* CaGe₂N₄Zn (space group I4̄, no. 82): MACE-MPA-0 (machine-learned potential) elastic constant C44 105.4 GPa, highest zone-centre vibration of the computed cell 718.6 cm⁻¹, Poisson's ratio (Hill average) 0.310, longitudinal speed of sound in a polycrystal 6.532 km/s, transverse speed of sound in a polycrystal 3.427 km/s, elastic Debye temperature 487.3 K
* Al₃GaLa (space group I4mm, no. 107): PET-OMAD-S (machine-learned potential) elastic constant C44 13.29 GPa, Poisson's ratio (Hill average) 0.382, longitudinal speed of sound in a polycrystal 4.392 km/s, transverse speed of sound in a polycrystal 1.917 km/s, elastic Debye temperature 237.2 K
* Ta2Mo5 (space group I4/mmm): EAM (force field) elastic constant C44 105.2 GPa, Poisson's ratio (Hill average) 0.313, longitudinal speed of sound in a polycrystal 5.553 km/s, transverse speed of sound in a polycrystal 2.898 km/s, elastic Debye temperature 381.6 K
* V4GaC3 (space group P63/mmc): SevenNet-l3i5 (machine-learned potential) elastic constant C44 79.59 GPa, Poisson's ratio (Hill average) 0.344
* Ir₇Rh₂ (space group P3̄1m, no. 162): PET-MAD-S 1.6 (machine-learned potential) elastic constant C44 165.7 GPa, Poisson's ratio (Hill average) 0.232, longitudinal speed of sound in a polycrystal 5.066 km/s, transverse speed of sound in a polycrystal 2.993 km/s, elastic Debye temperature 408.1 K
* O₄Sc₂Zn spinel: PBEsol elastic constant C44 91.10 GPa, Poisson's ratio (Hill average) 0.295
* B₃CGa₄Zr₈ (space group R3̄m, no. 166): PET-OMAD-S (machine-learned potential) elastic constant C44 79.74 GPa, highest zone-centre vibration of the computed cell 598.4 cm⁻¹, energy of mixing from Zr2GaC and Zr2GaB in the R-3m structure 0.934 meV/atom, Poisson's ratio (Hill average) 0.262, longitudinal speed of sound in a polycrystal 5.552 km/s, transverse speed of sound in a polycrystal 3.152 km/s
* Cu₂Ir (space group P3̄m1, no. 164): PET-OMat-S (machine-learned potential) elastic constant C44 60.95 GPa, Poisson's ratio (Hill average) 0.320, longitudinal speed of sound in a polycrystal 4.797 km/s, transverse speed of sound in a polycrystal 2.469 km/s, elastic Debye temperature 350.2 K